Computed values

kesterite BeCu2SnS4 by LDA → cell volume per atom 18 Å³/atom